Computed values

- BiCl5LiTl (space group C2/c, monoclinic): r2SCAN+rVV10 nearest neighbours (Li–Cl) 2.33 Å, nearest neighbours (Bi–Cl) 2.70 Å, nearest neighbours (Tl–Cl) 3.13 Å
- Br8Hg2RbTi (space group P-1, triclinic): r2SCAN+U+rVV10 nearest neighbours (Ti–Br) 2.50 Å, nearest neighbours (Hg–Br) 2.56 Å, nearest neighbours (Rb–Br) 3.35 Å